Al6 Ga2 Rh1 (#189) was studied in r²SCAN (remark: metallic, and in good metals electrons carry most of the heat), where its B/G ratio equals 1.94, its speed of longitudinal sound waves equals 5.79 km/s, its transverse sound velocity equals 3.20 km/s, its average speed of sound equals 3.57 km/s, its T_D equals 420 K and its κ_ph,min equals 1.1 W/mK.
Within r²SCAN, Mn1 S4 Zn1 Zr1 (#74) is found to have a stiffness coefficient c11 of 115 GPa, a stiffness coefficient c12 of 42.0 GPa, a stiffness coefficient c13 of 64.0 GPa, a stiffness coefficient c22 of 139 GPa, a stiffness coefficient c23 of 56.4 GPa and a stiffness coefficient c33 of 103 GPa.